Simulation summary

formula & space group & functional & E$_{CNL}$ − E$_V$ [eV] \\
\hline
Zn$_4$BeS$_5$ (zinc beryllium sulfide) & I$\bar{4}$m2 & an estimate of the branch point (r2SCAN) & 1.53 \\